formula & case & functional & remark & result \\
\hline
β-Ga2O3(010) prehydroxylated to 5.8 terminal and 5.8 bridging OH per nm² and then covered with 4.4 adsorbed HF per nm² & 1.37 nm² slab cell & r2SCAN+rVV10 & - & valence band maximum of the slab's upper half relative to vacuum -6.99 eV; vacuum-referenced CBM projected on the upper half of the slab -3.48 eV \\
gas-phase reaction Ir(EtCp)(cod) → Ir(cyclo[C(CH2)CHCHCHCH])(cod) + CH3 & cod: 1,5-cyclooctadiene & ωB97M-V//PBE0-D3(BJ) & not checked against measurements & 298 K enthalpy of reaction 342.1 kJ/mol \\
amorphous-phase InGaZnO4 & In atom (with a share of the trapped electrons; neighbours O at 2.10, 2.13, 2.15 and 2.20 Å; nearest metal Ga at 2.97 Å; 3.29 Å from the defect) at interstitial H (charge -1; as a hydroxyl; nearest metals Zn at 2.4 Å, Ga at 2.4 Å, Zn at 2.7 Å, In at 3.1 Å and In at 3.3 Å) & LAK ΔSCF on r2SCAN geometries & not checked against measurements; a learned potential made the glass; metals trap two of the electrons, and in HSE06 such forms are almost never as stable as charge +1; includes a lasting rearrangement of the glass; without the cell's charged background, about 0.2 eV higher per unit of positive charge & In 3d core-level binding energy shift relative to the In average in the defect-free film -0.32 eV \\
AlN & diffusion of N-site C via N vacancies, path: the lowest for long-range travel within one plane, charge +2 & r2SCAN & a rival form or path lies close; not checked against measurements & lowest eigenvalue of the saddle-point elastic dipole tensor relative to the orientation-averaged ground state (positive for lattice expansion) -8.0 eV; ΔP_2 (ΔP_1 ≤ ΔP_2 ≤ ΔP_3), principal values of the saddle-point elastic dipole minus the orientation-averaged ground-state dipole, positive = expansive 0.8 eV; largest principal value of the saddle-point elastic dipole tensor relative to the orientationally averaged ground-state dipole tensor (positive for lattice expansion) 14.3 eV \\
GaAs(110), with one OH on each top Ga and one H on each top As & etch step *Ga + *OH + HI(g) → *Ga-I + H2O(g) (HI turning OH into H2O), 1.35 nm² cell & rev-vdW-DF2//r2SCAN+rVV10 & not checked against measurements; a higher saddle may lie on the way; the saddle covers only a later part of the step; the surface is metastable, as it has a lower form & E_a from the initial state of the path 0.10 eV; E_TS − E_separated reactants -0.92 eV; overall activation barrier including product desorption (maximum energy increase from any state to a subsequent one) 0.48 eV \\
α-Al2O3 (0001) (hydroxylated, bridging OH: 15.3 nm⁻²) & C atom (in C13H17HfO; bonded to 3 H and C; C-C 1.49 Å) of the adsorbed product of the step O-H* + Hf(MeCp)2Me(OMe) → O-Hf(MeCp)2(OMe)* + CH4, surface concentration Γ = 0.73 nm⁻² & PBEsol ΔSCF on r2SCAN+rVV10 geometries & its lab check passed, but had no case like this; the product may have lower forms & E_B(C 1s) (adsorbate-free surface E_vac = 0, calibrated to one experimental line) 288.51 eV \\
aqueous equilibrium [NbO(OH)4(H2O)]⁻ + C6H8O7 ⇌ [Nb(C6H5O7)(OH)3]⁻ + 3 H2O & ligand, in any protonation state: citrate & ωB97M-V/SMD//B3LYP-D4 with 12 explicit outer waters & not checked against measurements, and ωB97M-V/SMD's mean absolute error on binding constants is 1.8 log units & log K_eq at 25 °C 10.4; standard reaction Gibbs energy at 25 °C -59.2 kJ/mol \\
tetragonal (P42/nmc) Hf0.5Zr0.5O2 with N on 1.56% of the anion sites and F on 1.56% of the anion sites & fully relaxed Hf16Zr16O62NF supercell, one special quasi-random structure & HSE06 & not checked against measurements; the tetragonal cell is distorted, and is tetragonal only on average & calculated band gap (counting any defect levels) 5.48 eV \\
amorphous InZnO_x (In/Zn = 1/5) & Zn atom (bonded to 3 O; to 4 O without the defect; 2.76 Å from the defect) at an O vacancy holding one H (charge +1; as H on metal; the missing O was bonded to 1 In and 3 Zn; nearest metals Zn at 1.9 Å, Zn at 2.0 Å, In at 2.4 Å, Zn at 2.8 Å and Zn at 3.1 Å) & LAK on r2SCAN geometries & such values missed their lab check; a learned potential made the glass & ⁶⁷Zn C_Q 48.5 MHz \\
neutral Rh atom interacting with a neutral W atom in vacuum & lowest electronic state found, head-on collision, vs. center-of-mass energy & scalar-relativistic ωB97M-V & not checked against measurements; lacks spin-orbit coupling, which matters here & distance of closest approach at 1 eV 1.716 Å; distance of closest approach at 3 eV 1.661 Å; distance of closest approach at 10 eV 1.541 Å; distance of closest approach at 30 eV 1.378 Å; distance of closest approach at 100 eV 1.160 Å \\
(110)-oriented silicon in which every top surface atom carries one H atom & etch step (*Si)(*SiH)2SiH + H2(g) → (*SiH)2SiH2 + *SiH (H2 breaking the Si-Si back bond), A_cell = 1.25 nm² & HSE06-D3(BJ)//r2SCAN+rVV10 & r2SCAN+rVV10 missed its lab check on barriers & forward barrier from the adsorbed state 2.70 eV; energy of the transition state with respect to the infinitely separated reactants 2.65 eV; reverse barrier 2.20 eV \\
bare TiN(100) & reaction InMe3 → InMe2* + Me* (InMe3 = trimethylindium), 1.16 nm² cell, gas at 10 Pa & transition-state theory on r2SCAN+rVV10 & this method missed its lab check on sticking probabilities; a structure isn't fully relaxed; the product can fall back, so it assumes a further step that takes 1 s & log10 of the net turnover frequency in s⁻¹ at 150 °C, neglecting competing reactions -2.5; log10 of the net turnover frequency in s⁻¹ at 250 °C, neglecting competing reactions -2.7; log10 of the net turnover frequency in s⁻¹ at 350 °C, neglecting competing reactions -4.5; log10 of the net turnover frequency in s⁻¹ at 450 °C, neglecting competing reactions -5.8 \\